Calculated properties

With PET-MAD-S 1.6 (machine-learned potential), we obtain for NbPF [Cmmm, orthorhombic] a lowest ω_opt(Γ) (< 0 if imaginary) of 30.27 cm^-1. Calculations on Ta3VS10 [Pmm2, orthorhombic] with PET-MAD-S 1.6 (machine-learned potential) yield a lowest ω_opt(Γ) (< 0 if imaginary) of -248.8 cm^-1. With DFT-r2SCAN, we obtain for AgThCuS3 [Cmcm] a lowest ω_opt(Γ) (< 0 if imaginary) of 23.41 cm^-1. Calculations on Mg2CdZnO4 [P3m1, trigonal] (+3.6% biaxial strain in the (11-20) plane) with DFT-PBE yield a lowest ω_opt(Γ) (< 0 if imaginary) of 52.91 cm^-1. Calculations on In3GaSe4 [P3m1, trigonal] (-1% uniaxial strain along [0001]) with PET-OMAD-S+D3(BJ) (machine-learned potential) yield a lowest ω_opt(Γ) (< 0 if imaginary) of 23.32 cm^-1. With DFT-PBE, we obtain for SiGe [R-3m, rhombohedral] a lowest ω_opt(Γ) (< 0 if imaginary) of 84.52 cm^-1. With PET-OMat-S (machine-learned potential), we obtain for GaAlAsSb [R3m] (-2% uniaxial strain along [0001]) a lowest ω_opt(Γ) (< 0 if imaginary) of 54.35 cm^-1. With DFT-PBEsol, we obtain for Th2AsO2I [P4mm, tetragonal] a lowest ω_opt(Γ) (< 0 if imaginary) of 69.69 cm^-1. Calculations on RhAl3 [Pm-3m] with DFT-PBE yield a lowest ω_opt(Γ) (< 0 if imaginary) of 129.9 cm^-1. With PET-OMat-S (machine-learned potential), we obtain for cubic antiperovskite Ca3SbN (+2% uniaxial strain along [110]) a lowest ω_opt(Γ) (< 0 if imaginary) of 94.40 cm^-1. With PET-OMat-S (machine-learned potential), we obtain for Cd5ZnS5Se [P31m, trigonal] a lowest ω_opt(Γ) (< 0 if imaginary) of 44.68 cm^-1. With GFN1-xTB (tight binding), we obtain for InGaN2 [P3m1, trigonal] (at 2 GPa) a lowest ω_opt(Γ) (< 0 if imaginary) of 77.59 cm^-1. With GFN1-xTB (tight binding), we obtain for dhcp palladium (+3% biaxial strain in the (0001) plane) a lowest ω_opt(Γ) (< 0 if imaginary) of 32.10 cm^-1. Calculations on KPb2PCl2 [P-6m2, hexagonal] (at 4 GPa) with PBE+D3(BJ) yield a lowest ω_opt(Γ) (< 0 if imaginary) of 52.70 cm^-1. Calculations on a sheet of indium monosulfide (InS) with DFT-PBE yield a lowest ω_opt(Γ) (< 0 if imaginary) of 43.84 cm^-1. With SevenNet-0 (machine-learned potential), we obtain for Li3AgO3 [P42/mnm, tetragonal] a lowest ω_opt(Γ) (< 0 if imaginary) of 71.77 cm^-1. Calculations on L12 TaIr3 with MACE-MPA-0 (machine-learned potential) yield a lowest ω_opt(Γ) (< 0 if imaginary) of 121.0 cm^-1. Calculations on Zn2AsI [R3m, rhombohedral] with PBE+D3(BJ) yield a lowest ω_opt(Γ) (< 0 if imaginary) of 37.71 cm^-1. With DFT-PBE, we obtain for wurtzite GaN [P63mc] (+2% uniaxial strain along [1-100], other dimensions held) a lowest ω_opt(Γ) (< 0 if imaginary) of 137.3 cm^-1, a mean electronic dielectric constant ε∞ of 6.151 and a directionally averaged long-wavelength refractive index of 2.480. Experiment gives unstrained GaN (P63mc) an electronic permittivity of 5.35. Experiment gives unstrained GaN (wurtzite, P63mc) a refractive index of 2.5 (298 K, near band gap energy). Calculations on Ba2TiPbO6 [Amm2, orthorhombic] with MACE-MPA-0 (machine-learned potential) yield a lowest ω_opt(Γ) (< 0 if imaginary) of 67.63 cm^-1. Calculations on Mo2ZrSi2 [I4/mmm] with SevenNet-l3i5 (machine-learned potential) yield a lowest ω_opt(Γ) (< 0 if imaginary) of 101.8 cm^-1. Calculations on Zn2HfSnO6 [R3, rhombohedral] with SevenNet-0 (machine-learned potential) yield a lowest ω_opt(Γ) (< 0 if imaginary) of 78.54 cm^-1. With DFT (LDA), we obtain for InLiO [P4/mmm, tetragonal] (+1.6% biaxial strain in the (110) plane, other dimensions held) a lowest ω_opt(Γ) (< 0 if imaginary) of 90.76 cm^-1. With MACE-MPA-0 (machine-learned potential), we obtain for FeCrSiGe [P21, monoclinic] a lowest ω_opt(Γ) (< 0 if imaginary) of 106.1 cm^-1.